compound, space group, case, functional, remark, work function [eV]
Ti2Fe3Pt4(001) slab, "C2/m, No. 12", 23.0 Å thin film, HISS, doubtful, 4.21
TiVN, P4/nmm, "(100) surface, 4.5 Å film", rVV10, -, 3.73
La2AgGa2, P4/mbm, "(100) surface, 7.1 Å film", MS-B86bl, -, 2.70
TiCrAlC(11-20) slab, "P-6m2, No. 187", 4.4 Å thin film, hybrid DFT (HSE06), -, 3.60
Ti2VCN2(110) slab, "I4/mmm, No. 139", 8.3 Å thin film, hybrid DFT (HSE06), -, 3.18
CaMg3Zn(010) slab, "P2_1/m, No. 11", 6.4 Å thin film, hybrid DFT (HSE06), -, 3.28
Ti5O2, -, "(001) film, about 8 Å thick", hybrid DFT (HSE06), -, 2.95
CaScSe2, -, "slab cut parallel to the (100) plane, thickness ≈ 8 Å, indexed as {110} in the underlying cubic cell, Ba substituted for the outermost Ca", WC, -, 2.06